FeMoHf2 [Fm-3m] by MACE-MPA-0 (machine-learned potential) => bulk elastic modulus 173 GPa
Sr2HgGe [Fm-3m] by DFT (PBEsol) => bulk elastic modulus 38 GPa
Li2TlSbO4 [I-42m] by DFT (PBEsol) => bulk elastic modulus 54 GPa
In3Cu3SeS5 [P31m] by DFT (r2SCAN) => bulk elastic modulus 67 GPa
Ti3Zn2Ga [P4/mmm] by PET-OMat-S (machine-learned potential) => bulk elastic modulus 107 GPa
LaAg3Zn [Cm] by PET-OMat-S (machine-learned potential) => bulk elastic modulus 64 GPa
IrRh3Mg4 [R-3m] by PET-OMat-S (machine-learned potential) => bulk elastic modulus 119 GPa
Ga3Y2N5 [Imm2] by PET-MAD-S 1.6 (machine-learned potential) => bulk elastic modulus 154 GPa